Q: What does r2SCAN+rVV10 give for atomic O/W(110), clean surface (coverage of 0.88 nm⁻²)?
A: The shortest bond from adsorbate O to surface W is 2.05 Å.